Simulation summary

ordered CdTe0.25Se0.25S0.5 (I-42m) | r2SCAN+rVV10 | energy above hull: 24 meV/atom | cohesive energy: 2.76 eV/atom | density: 5.33 g/cm³ | formation energy with spin-orbit coupling: -0.676 eV/atom
SrAlO4B (Pccn) | r2SCAN shifted to the HSE06 gap | onset of direct absorption at 1 per μm: 6.69 eV | calculated onset above band gap: 0.65 eV | onset of direct absorption at 10 per μm: 7.66 eV | direct absorption at 589 nm: 0.00 per μm | efficiency of an ideal solar cell 0.5 μm thick by direct absorption: 0.0 %
Nb2PdSe4S2 (C2/m) | r2SCAN+rVV10 | states at the Fermi level: 0.18 per eV per atom
PaNS (P4/nmm) | r2SCAN meta-GGA | gap slope with pressure: -24.7 meV/GPa | calculated gap slope with log volume: 3.81 eV | calculated least direct gap slope with log volume: 3.81 eV | hydrostatic bulk modulus: 154 GPa